We ran ωB97M-V with measured sublimation enthalpies and rev-vdW-DF2's formation energy of the solid on the reaction 6 [AlH(CH3)2]2(g) + 1/2 [ScBr3]2(g) → Al3Sc(s) + 6 Al(CH3)3(g) + 3 Al(CH3)2Br(g) + 6 H2(g) (remark: this method missed its lab check) and found that its 298 K reaction enthalpy is 3.29 eV.
We ran DD-r²SCAN on Au at the Zn position in zinc oxide (M_tot = 1 μ_B at q = 0, M_tot = 0 μ_B at q = -1) (remark: such values missed their lab check) and found that its E(q = 0, Req of q = -1) − E(q = 0, Req of q = 0) is 0.85 eV, its Huang–Rhys factor in charge state 0, starting from the geometry of charge state -1 is 32, its ħΩ (charge 0, 0/-1 configuration coordinate) is 22 meV, its E(q = -1, Req of q = 0) − E(q = -1, Req of q = -1) is 1.00 eV, its Huang–Rhys factor in charge state -1, starting from the geometry of charge state 0 is 50 and its ħΩ (charge -1, 0/-1 configuration coordinate) is 17 meV.
When interstitial H in the SiO₂/Si(110) interface region (on the a-SiO₂ side, 4.4 Å from interface 1, bonds: 1 O at charge +1, 1 Si at charge -1) is calculated with r2SCAN (remark: one site in one model; its rebonding leaves an atom further out short of a bond; its depth differs with its charge; the same calculation in HSE06 missed its lab check), the U_eff (q = 0) is -1.88 eV.
We ran r²SCAN+rVV10 on the removal of one surface atom as InCl3(g) on Cl adsorbed on clean In₀.₅Ga₀.₅As(110), coverage 4.1 nm⁻² (A = 1.46 nm² per surface cell) (remark: not checked against measurements; a rebuilt layer, which a real surface needn't reach; an upper bound; the alloy is an ordered stand-in) and found that its removal energy at the easiest site found, with any ligands taken from the surface is 3.04 eV.
When an N vacancy (charge 0; spin moment 1 μB; 4.1 Å into the Al0.25Ga0.75N from the interface at the N face (000-1) of GaN; nearest its centre are Ga at 1.9 Å, Ga at 1.9 Å and Ga at 1.9 Å) in a stack of coherently strained Al₀.₂₅Ga₀.₇₅N on GaN(0001) is calculated with PBEsol on HSE06 geometries (remark: atoms' shifts narrowly missed their lab check; one small model of the interface; the alloy is an ordered stand-in), the initial-state ΔBE(Ga 2p) due to the defect (single atom, lower ΔBE of 2 site types 1.9 Å from defect center) is 0.15 eV, the defect-induced Ga 2p core-level binding energy shift (initial-state approximation, mean of 2 atoms at 1.9 Å from the defect centre, higher-valued of 2 groups there) is 0.30 eV, the initial-state shift in the 2p binding energy of one aluminum atom caused by the defect centered 1.9 Å away is 0.64 eV, the initial-state shift in the 1s binding energy of one nitrogen atom caused by the defect centered 3.0 Å away is 0.25 eV, the initial-state N 1s chemical shift caused by the defect, mean over 2 atoms at d = 3.1 Å from the defect's centre, the 3rd highest of 3 groups there is 0.03 eV and the defect-induced initial-state N 1s core-level shift averaged over 2 atoms at 3.1 Å from the defect centre, 2nd highest of the 3 groups at that distance is 0.10 eV.
We ran rev-vdW-DF2 on MoO₂I₂* dissociation to MoO₂I* + I* on I/Mo(110) with an initial coverage of 5.3 I atoms/nm² (lateral cell area: 1.12 nm²) (remark: this method missed its lab check on clean surfaces' barriers; the layer rearranges into a higher form than its reference, and a lower one may exist; no saddle, and the path may rise further) and found that its proposed-path barrier height above the adsorbed initial state is 0.59 eV and its maximum energy along the proposed reaction path, relative to the gas-phase reactant is -2.63 eV.
When an ordered monolayer of the amine C10H6F17N (R-NH2 → RNH2*, R = 1H,1H,2H,2H-perfluorodecyl) on Rh(111) (clean surface) is calculated with rev-vdW-DF2 (remark: this kind of calculation missed its lab check), the optimal packing density among 2.3, 2.68 and 3.22 (lowest energy per molecule) is 2.68 molecules/nm².
We ran G0W0@ωB97X-D3(BJ)//ωB97X-D3(BJ) on gaseous AlCl3(NMe3) (name: trichloro(trimethylamine)aluminium) (remark: not checked against measurements) and found that its negative of the energy of occupied level 8 relative to vacuum, counted from the highest, degenerate levels grouped is 14.6 eV, its negative of the energy of occupied level 9 relative to vacuum, counted from the highest, degenerate levels grouped is 14.7 eV, its negative of the energy of occupied level 10 relative to vacuum, counted from the highest, degenerate levels grouped is 15.6 eV, its negative of the energy of occupied level 11 relative to vacuum, counted from the highest, degenerate levels grouped is 17.4 eV, its negative of the energy of occupied level 12 relative to vacuum, counted from the highest, degenerate levels grouped is 18.2 eV and its negative of the energy of occupied level 13 relative to vacuum, counted from the highest, degenerate levels grouped is 21.5 eV.
We ran LAK ΔSCF on r²SCAN geometries on an O atom (neighbours Zn at 1.96 Å (which has 5 O), In at 2.07 Å (5 O), In at 2.25 Å (6 O), In at 2.30 Å (6 O)) in amorphous In-Zn-O with In:Zn = 2:1 (melt-quench model no. 5, without defects) (remark: not checked against measurements; a learned potential made the glass) and found that its O 1s core-level binding energy shift relative to the O average in the defect-free film is -0.10 eV.
We ran a mean-field microkinetic model on rev-vdW-DF2 (worse than guessing on published processes) on thermal ALD of Co on Co(0001) from CoCp2, then H2O (doses: 10 Pa for 2 s then 100 Pa for 10 s, with 5 s purges) (remark: this model missed its lab check; may miss an oxide, with no Hubbard U; the model has no sink for the precursor's carbon, so any that stays limits growth; self-limited growth) and found that its net number of Co atoms deposited per unit area per cycle at 300 °C is 1.8 atoms/nm² and its net number of Co atoms deposited per unit area per cycle at 400 °C is 2.0 atoms/nm².
We ran rev-vdW-DF2//r²SCAN+rVV10 on the reaction In* + 3 F* + 2 H2O(g) → In vacancy + InF(OH)2(g) + 2 HF(g) at a top In atom (originally bonded to 6 F) on InF3(01-12) (1.17 nm² cell) (remark: r2SCAN+rVV10 missed its lab check on which materials etch) and found that its total reaction energy per atom removed is 4.73 eV.
When the reaction Ir(acac)(CO)2* + O* → Ir(acac)(CO)* + CO2* on Ir(111) precovered with 7.4 O per nm² (1.61 nm² cell, acac: acetylacetonate) is calculated with r²SCAN+rVV10//rev-vdW-DF2 (remark: the same calculation in rev-vdW-DF2 missed its lab check on clean surfaces' barriers; the barrier may be too low, as DFT didn't follow the whole path), the activation energy relative to the separately adsorbed reactants is 1.86 eV.
We ran PBEsol on Re at the W position complexed with N at the Se position in 2H-tungsten diselenide (2H polytype, at the measured lattice, charge 0, Cs symmetry, local vibrational mode: the 3rd highest of 4, mainly a stretch of Re-N) and found that its ω_harm is 552 cm^-1.
When an O atom (bonded to 4 Zn; 2.92 Å from the defect) at an O vacancy holding one H (charge -1; as H on metal; the missing O was bonded to 3 In and 2 Zn; nearest metals In at 1.8 Å, Zn at 2.1 Å, In at 2.3 Å, In at 2.8 Å and Zn at 2.9 Å) in amorphous In-Zn-O with In:Zn = 1:2 is calculated with r2SCAN (remark: not checked against measurements; a learned potential made the glass; it may ionize in a larger cell; metals trap two of the electrons, and in HSE06 such forms are almost never as stable as charge +1; without the cell's charged background, about 0.2 eV higher per unit of positive charge; with the core hole its sign may differ), the initial-state O 1s core-level binding energy shift relative to the O average in the defect-free film is 0.22 eV and the initial-state ΔBE(O 1s) vs. the same atom without the defect is 0.04 eV.
When the reaction H2* → 2 H* on Si-terminated Mo3Si(110) precovered with 17.7 H per nm² (lateral cell area: 1.35 nm²) is calculated with harmonic transition-state theory on r²SCAN+rVV10//rev-vdW-DF2 (remark: the same calculation in rev-vdW-DF2 missed its lab check on clean surfaces' barriers; the layer rearranges into a higher form than its reference, and a lower one may exist; the search may have missed a lower arrangement of the layer), the common logarithm of the reaction probability per surface collision from the gas phase at 300 °C, layer blocking not included is -3.3.
We ran RPBE//rev-vdW-DF2 on the reaction ZrF* → Zr* + F* on Si-terminated ZrSi2(021) (axes c < a < b) and found that its reaction barrier measured from the adsorbed reactant is 1.78 eV.